Relaxed structures from a DFT study of a free-standing (101) film of 8 cation layers cut from polar orthorhombic (Pca21) ZrO2; polar axis c, 1×2 cell, with 3 × (OH⁻ added on the positive face and H⁺ added on the negative face) per 74 Å² cell

They can include metastable forms, forms that only their symmetry keeps from distorting, and reference structures, such as a clean host or a free molecule. Many lattices were held, and may come from another functional. Learned potentials proposed many of the starting structures, and made any amorphous part.

A film (6 H, 67 O and 32 Zr atoms), relaxed in r2SCAN+rVV10:
105
Lattice="5.0622 0 0 0 14.6506 0 0 0 32.3" pbc="T T F"
H 1.529 4.399 7.015
O 1.032 4.269 7.822
H 4.548 7.326 8.051
O 0.14 7.864 8.5
H 4.162 1.468 8.715
O 1.811 13.239 9.056
O 4.44 0.972 9.492
O 2.095 2.186 9.765
Zr 1.266 4.221 9.771
O 2.585 5.909 9.757
O 2.233 9.633 9.854
Zr 1.279 0.326 10.029
Zr 1.418 7.648 9.989
Zr 1.251 11.586 9.995
O 4.442 3.795 10.311
O 4.39 11.302 10.296
O 0.373 6.131 10.897
O 0.534 13.447 11.248
Zr 3.634 2.248 11.351
Zr 3.612 9.667 11.519
O 2.772 0.133 11.555
O 0.365 8.764 11.635
O 2.205 3.906 11.658
Zr 3.656 5.604 11.651
O 2.788 7.639 11.664
O 2.217 11.399 11.747
O 0.419 1.434 11.85
Zr 3.806 12.947 11.958
O 4.527 4.153 12.933
O 4.567 11.31 12.919
Zr 1.359 0.321 13.313
Zr 1.326 7.665 13.294
O 2.788 1.969 13.377
O 2.234 5.687 13.438
O 2.721 9.428 13.432
O 4.593 6.807 13.541
Zr 1.31 3.721 13.568
O 2.322 12.99 13.614
Zr 1.346 11.08 13.721
O 4.614 14.036 13.659
O 0.443 2.012 14.512
O 0.427 9.339 14.492
Zr 3.715 5.703 15.035
O 2.301 7.474 15.219
O 2.277 0.152 15.301
Zr 3.689 1.816 15.346
O 2.735 3.703 15.3
Zr 3.689 13.069 15.253
O 0.441 4.791 15.391
Zr 3.7 9.111 15.389
O 2.747 11.039 15.424
O 0.42 12.077 15.452
O 4.61 0.108 16.329
O 4.639 7.423 16.261
Zr 1.367 3.834 16.978
O 2.778 5.563 17.029
Zr 1.368 7.207 17.144
Zr 1.355 11.131 17.055
O 2.288 1.832 17.189
O 4.641 2.835 17.177
O 2.304 9.126 17.188
O 4.659 10.107 17.197
O 2.728 12.892 17.154
Zr 1.335 14.58 17.232
O 0.438 5.516 18.069
O 0.395 12.827 18.132
Zr 3.68 1.961 18.781
Zr 3.704 9.231 18.812
O 2.322 3.716 18.927
O 0.348 0.863 18.998
Zr 3.719 5.336 18.982
O 2.779 7.244 18.967
O 0.413 8.182 18.981
O 2.344 10.969 18.966
O 2.745 14.578 19.035
Zr 3.697 12.654 19.061
O 4.656 3.604 19.914
O 4.69 10.89 19.953
Zr 1.36 7.359 20.547
Zr 1.322 0.034 20.618
O 2.65 1.81 20.72
O 4.726 6.243 20.735
O 2.317 5.426 20.849
O 2.742 9.069 20.772
O 2.219 12.697 20.807
Zr 1.402 10.738 20.943
O 4.626 13.574 20.865
Zr 1.292 3.533 20.998
O 0.319 1.669 21.701
O 0.484 8.885 21.778
Zr 3.781 5.367 22.349
Zr 3.562 12.862 22.413
Zr 3.608 1.576 22.518
O 0.43 4.475 22.591
O 2.301 14.583 22.552
O 2.922 3.435 22.75
Zr 3.816 9.112 22.739
O 2.764 10.924 22.656
O 0.269 11.668 22.663
O 3.235 7.214 23.019
H 0.499 11.239 23.501
H 0.412 14.442 23.637
O 4.504 14.459 23.619
O 4.558 9.581 24.532
H 4.923 9.118 25.285

A film (6 H, 67 O and 32 Zr atoms), relaxed in r2SCAN+rVV10:
105
Lattice="5.0622 0 0 0 14.6506 0 0 0 32.5" pbc="T T F"
H 1.569 4.416 7.001
O 1.058 4.273 7.796
H 4.514 7.333 8.084
O 0.117 7.877 8.509
H 4.168 1.455 8.691
O 1.816 13.227 9.038
O 4.444 0.96 9.47
O 2.098 2.178 9.744
Zr 1.27 4.213 9.747
O 2.588 5.908 9.738
O 2.236 9.622 9.839
Zr 1.285 0.318 10.008
Zr 1.418 7.641 9.978
Zr 1.255 11.575 9.978
O 4.442 3.784 10.267
O 4.394 11.293 10.282
O 0.375 6.118 10.88
O 0.542 13.438 11.231
Zr 3.643 2.246 11.327
O 2.779 0.124 11.535
Zr 3.616 9.655 11.504
O 2.209 3.902 11.632
Zr 3.656 5.595 11.629
O 0.369 8.754 11.63
O 2.791 7.628 11.653
O 2.221 11.385 11.73
O 0.424 1.424 11.825
Zr 3.81 12.937 11.935
O 4.535 4.122 12.881
O 4.57 11.301 12.904
Zr 1.363 0.31 13.286
Zr 1.333 7.655 13.288
O 2.788 1.963 13.353
O 2.243 5.675 13.426
O 2.727 9.416 13.418
Zr 1.311 3.709 13.543
O 4.6 6.793 13.537
O 2.327 12.976 13.591
O 4.618 14.028 13.636
Zr 1.35 11.068 13.702
O 0.445 1.999 14.487
O 0.433 9.329 14.482
Zr 3.711 5.697 15.029
O 2.304 7.465 15.216
Zr 3.695 13.055 15.226
O 2.279 0.139 15.272
Zr 3.689 1.804 15.319
O 2.739 3.696 15.281
O 0.433 4.766 15.356
Zr 3.706 9.097 15.378
O 2.756 11.024 15.407
O 0.428 12.07 15.432
O 4.608 0.097 16.305
O 4.649 7.418 16.267
Zr 1.366 3.823 16.949
O 2.777 5.561 17.019
Zr 1.365 11.115 17.034
O 2.727 12.887 17.124
O 2.285 1.815 17.157
O 4.642 2.816 17.151
Zr 1.371 7.209 17.166
O 2.326 9.111 17.183
O 4.675 10.093 17.183
Zr 1.333 14.568 17.199
O 0.44 5.492 18.033
O 0.392 12.815 18.11
Zr 3.673 1.947 18.748
Zr 3.737 9.208 18.802
O 2.327 3.688 18.89
O 2.344 10.973 18.931
O 0.345 0.848 18.977
Zr 3.731 5.314 18.955
O 2.803 7.226 18.995
O 0.45 8.183 19.021
Zr 3.689 12.65 19.026
O 2.741 14.568 19.008
O 4.659 3.575 19.885
O 4.669 10.892 19.935
Zr 1.316 0.025 20.586
Zr 1.441 7.337 20.63
O 2.65 1.79 20.702
O 4.792 6.201 20.707
O 2.741 9.123 20.733
O 2.356 5.36 20.796
O 2.198 12.691 20.786
O 4.619 13.566 20.844
Zr 1.377 10.724 20.888
Zr 1.287 3.516 20.972
O 0.321 1.651 21.688
O 0.478 8.874 21.78
Zr 3.783 5.361 22.291
Zr 3.553 12.859 22.381
Zr 3.607 1.563 22.494
O 2.296 14.56 22.547
O 0.439 4.467 22.566
O 2.94 3.424 22.726
O 3.023 7.246 22.681
Zr 3.782 9.157 22.686
O 2.673 10.956 22.653
O 0.148 11.495 22.659
H 0.785 11.397 23.376
H 0.432 14.441 23.581
O 4.523 14.431 23.588
O 4.243 9.192 24.592
H 4.055 8.965 25.499

A film (6 H, 67 O and 32 Zr atoms), relaxed in r2SCAN+rVV10:
105
Lattice="5.0622 0 0 0 14.6506 0 0 0 30.6" pbc="T T F"
H 1.919 11.472 7.024
O 1.269 11.45 7.726
H 4.74 0.17 7.765
O 0.308 0.569 8.365
H 4.759 5.935 8.64
O 0.667 5.984 8.65
O 2.295 9.342 9.746
Zr 1.306 11.492 9.684
O 2.636 13.213 9.696
O 2.345 2.277 9.786
O 2.891 5.823 9.831
Zr 1.473 0.291 9.922
Zr 1.435 4.232 9.88
Zr 1.564 7.463 10.039
O 4.496 10.985 10.126
O 4.649 3.776 10.302
O 0.376 13.365 10.705
O 0.644 6.082 11.283
Zr 3.67 9.635 11.419
Zr 3.696 2.304 11.483
O 0.407 8.625 11.544
O 2.83 0.269 11.618
O 0.421 1.308 11.582
O 2.87 7.558 11.641
O 2.209 11.255 11.571
Zr 3.689 12.926 11.551
O 2.258 3.958 11.699
Zr 3.805 5.597 11.771
O 4.558 11.338 12.711
O 4.576 3.981 12.862
Zr 1.367 0.324 13.248
Zr 1.33 7.616 13.226
O 2.71 9.369 13.349
O 2.757 2.061 13.398
O 2.287 12.994 13.4
O 4.662 14.011 13.45
O 2.333 5.653 13.51
Zr 1.324 11.069 13.512
Zr 1.359 3.749 13.635
O 4.607 6.753 13.605
O 0.39 9.327 14.345
O 0.428 1.98 14.397
Zr 3.715 13.056 15.007
Zr 3.701 5.74 15.144
O 2.324 0.146 15.191
O 2.267 7.479 15.209
Zr 3.714 1.802 15.331
Zr 3.68 9.127 15.273
O 2.753 11.049 15.262
O 0.425 12.07 15.299
O 2.749 3.709 15.362
O 0.43 4.76 15.381
O 4.667 0.077 16.185
O 4.61 7.463 16.28
Zr 1.378 11.158 16.899
Zr 1.375 3.83 17
O 2.771 12.904 17.006
O 4.691 2.765 17.111
O 2.753 5.592 17.064
O 2.305 9.157 17.102
O 4.669 10.144 17.081
Zr 1.364 14.561 17.133
O 2.323 1.801 17.151
Zr 1.347 7.256 17.158
O 0.436 12.828 18.02
O 0.419 5.526 18.054
Zr 3.724 1.946 18.743
Zr 3.738 9.245 18.675
O 2.353 11.009 18.841
O 0.378 0.825 18.941
O 2.366 3.693 18.882
Zr 3.717 12.668 18.92
Zr 3.711 5.346 18.991
O 2.77 7.259 18.969
O 0.421 8.238 18.962
O 2.78 14.561 18.976
O 4.72 3.586 19.819
O 4.706 10.922 19.808
Zr 1.375 0.014 20.563
Zr 1.403 7.333 20.602
O 2.741 9.167 20.643
O 2.692 1.804 20.68
O 2.355 5.352 20.801
O 4.693 6.321 20.76
Zr 1.359 10.792 20.775
O 2.327 12.66 20.753
O 4.711 13.529 20.786
Zr 1.315 3.516 20.971
O 0.352 1.636 21.652
O 0.412 9.053 21.678
Zr 3.667 12.843 22.35
Zr 3.777 5.453 22.391
Zr 3.643 1.592 22.479
O 0.374 4.437 22.508
O 2.396 7.307 22.48
Zr 3.67 8.909 22.455
O 2.383 14.559 22.485
O 0.504 11.826 22.587
O 2.929 3.445 22.737
O 3.01 10.818 22.773
H 0.835 11.362 23.362
O 4.604 7.161 23.548
H 0.512 7.147 23.576
H 0.471 14.427 23.573
O 4.563 14.442 23.566

A film (6 H, 67 O and 32 Zr atoms), relaxed in r2SCAN+rVV10:
105
Lattice="5.0622 0 0 0 14.6506 0 0 0 29" pbc="T T F"
O 0.632 13.42 7.026
H 4.724 13.406 7.013
H 4.559 2.022 7.139
O 0.461 2.02 7.246
H 4.276 8.945 7.161
O 1.76 5.783 7.6
O 4.51 8.391 7.912
O 2.107 9.675 7.969
O 2.72 2.165 8.19
Zr 1.319 3.879 8.193
Zr 1.421 11.662 8.204
O 2.824 13.288 8.182
Zr 1.515 0.346 8.365
Zr 1.372 7.654 8.393
O 4.603 11.265 8.655
O 4.528 4.167 8.826
O 0.591 13.697 9.657
O 0.489 6.571 9.833
Zr 3.745 9.676 9.755
O 2.835 7.591 9.86
O 2.874 0.361 10.026
O 0.53 1.616 9.99
Zr 3.723 2.394 9.986
O 2.173 4.028 10.017
O 2.283 11.32 9.992
Zr 3.769 13.032 10.114
Zr 3.809 5.69 10.282
O 0.54 9.104 10.302
O 4.547 11.483 11.267
O 4.521 4.118 11.374
Zr 1.33 0.321 11.622
Zr 1.311 7.687 11.646
O 2.831 9.331 11.723
O 2.724 2.096 11.812
O 2.281 13.007 11.817
O 2.306 5.686 11.88
Zr 1.33 11.015 11.915
O 4.561 14.197 11.978
Zr 1.348 3.765 12.056
O 4.542 6.868 12.093
O 0.391 2.034 12.798
O 0.481 9.378 12.933
Zr 3.694 13.04 13.45
O 2.256 0.15 13.591
Zr 3.678 5.735 13.58
O 2.245 7.456 13.628
O 2.748 11.031 13.648
Zr 3.688 1.777 13.746
Zr 3.688 9.108 13.691
O 0.442 12.126 13.726
O 2.725 3.715 13.757
O 0.439 4.807 13.803
O 4.606 0.1 14.658
O 4.576 7.46 14.742
Zr 1.356 11.138 15.29
Zr 1.353 3.824 15.42
O 2.754 12.884 15.408
O 4.656 2.783 15.514
O 2.743 5.575 15.483
O 2.296 9.145 15.502
O 4.633 10.169 15.512
Zr 1.336 14.548 15.541
O 2.292 1.8 15.553
Zr 1.334 7.247 15.575
O 0.422 12.822 16.438
O 0.411 5.518 16.481
Zr 3.703 1.932 17.145
Zr 3.717 9.233 17.088
O 2.323 10.992 17.244
O 2.346 3.68 17.294
Zr 3.698 12.649 17.326
O 0.365 0.831 17.353
Zr 3.697 5.331 17.409
O 2.752 7.246 17.38
O 0.412 8.244 17.379
O 2.758 14.546 17.372
O 4.701 3.572 18.23
O 4.674 10.914 18.231
Zr 1.357 0 18.968
Zr 1.386 7.323 19.015
O 2.679 1.787 19.082
O 2.724 9.154 19.053
O 2.338 5.339 19.212
O 4.673 6.313 19.172
Zr 1.336 10.778 19.177
O 2.309 12.645 19.157
O 4.689 13.525 19.191
Zr 1.299 3.5 19.381
O 0.341 1.624 20.066
O 0.396 9.043 20.093
Zr 3.759 5.441 20.802
Zr 3.648 12.827 20.756
Zr 3.627 1.575 20.882
O 0.357 4.427 20.916
O 2.378 7.295 20.892
Zr 3.653 8.898 20.866
O 2.365 14.545 20.888
O 0.49 11.821 20.99
O 2.912 3.429 21.14
O 2.998 10.805 21.189
H 0.809 11.346 21.764
H 0.494 7.135 21.987
O 4.586 7.149 21.958
H 0.45 14.411 21.982
O 4.543 14.427 21.973
